Simulation summary

[RPBE on rescaled r²SCAN geometries] Cu (Fm-3m), cleavage through a sheet of Se on Cu sites in the (111) plane, 4.52 Se per nm² or 1 per 4 primitive cells of the plane, neutral cell, cut between atomic planes 2.06 Å apart (remark: the same calculation in r2SCAN missed its lab check): segregation energy per Se atom from the bulk to the relaxed fracture surface (negative for an embrittler) = -1.52 eV, relative change in relaxed work of separation with respect to the pure crystal = -46.8 %